DFT results

When PbSc₃S in Cmcm, No. 63 is calculated with the Boltzmann equation for a metal (on r²SCAN's electron-phonon coupling, with PBEsol's spin-orbit correction), the mean free path of electrons at 300 K in r2SCAN, with any correction for spin-orbit coupling is 2.6 nm, the phonon-limited resistivity at 300 K in r2SCAN, with any correction for spin-orbit coupling is 87.46 μΩ cm, the resistivity at 300 K of a square wire 8 nm wide in r2SCAN, with any correction for spin-orbit coupling is 55.8 μΩ cm, the Drude lifetime of the electrons at 300 K in r2SCAN, with any correction for spin-orbit coupling is 7.0 fs, the ratio of the highest to the lowest resistivity by direction is 3.86 and the phonon-limited resistivity at 300 K along the best direction is 49.39 μΩ cm.

When SbAs₃Te₆ in R3m, No. 160 is calculated with r²SCAN+rVV10, the density is 6.28 g/cm³, the energy above competing phases is 19 meV/atom and the cohesive energy is 2.72 eV/atom.

We ran DFT-HSE06 on NbCsOBr₄ in C2, No. 5 and found that its computed band gap is 3.02 eV.

We ran DFT-r2SCAN on Ga₄Sr₃Ge₄ in C2/m, No. 12 and found that its volume is 23.6 Å³/atom.

We ran DFT-r2SCAN on InCoSc₂ in Fm-3m, No. 225 and found that its formation energy is -0.38 eV/atom.

We ran DFT-r2SCAN on GaCr4Se8 in F-43m and found that its volume is 21.7 Å³/atom.

We ran r²SCAN+U with the gap of HSE06, with independent particles on CaFeSi4O10 in P4/ncc and found that its film's extinction coefficient k at 248 nm is 0.01 and its film's refractive index n at 248 nm is 1.74.

When NiGd₂BaO₅ in Immm, No. 71 is calculated with r²SCAN+U, the bulk modulus is 139 GPa.

When GaNi₆Si in P4/mmm, No. 123 is calculated with DFT-r2SCAN, the bulk modulus is 220 GPa.

We ran DFT-r2SCAN on BaSbO₂Cl in Cmcm, No. 63 and found that its lattice thermal conductivity in its best direction at 300 K by the Boltzmann equation in r2SCAN is 7.31 W/(m K).

When CuFe2Nb3O12 in P-1 is calculated with r²SCAN+U, the largest atomic moment is 3.93 μB, the magnetisation is 0.00 T and the lead of parallel spins over the best other order is -23 meV per magnetic atom.

When VNiLiO₄ in Imma, No. 74 is calculated with Boltzmann equation in r²SCAN+U, the share of the lattice thermal conductivity that is tunnelling between modes at 300 K by the Boltzmann equation in r2SCAN+U is 5.48 % and the mean width of the phonons, as a share of their frequency, at 300 K by the Boltzmann equation in r2SCAN+U is 2.37 %.

We ran DFT-r2SCAN on CaLaAuSi3 in Fmmm and found that its density is 5.83 g/cm³, its energy above competing phases is -5 meV/atom, its cohesive energy is 4.71 eV/atom and its states at Fermi level is 0.38 per eV per atom.

We ran DFT-r2SCAN on TmCuAl in P-62m (remark: 4f moments left out) and found that its net magnetic moment is 0.00 μB/atom. Experimentally, it has a saturation moment per atom of 1.57 μB (Fe2P type, printed per rare-earth atom).

When an InCuTe₂(111) slab in I-42d, No. 122 is calculated with DFT-r2SCAN (remark: may be polar), the surface energy is 0.43 J/m2.

When ScCuRa₂O₄ in P4/mmm, No. 123 is calculated with HSE06, on the structure from r²SCAN, the electronic permittivity in HSE06 is 4.17.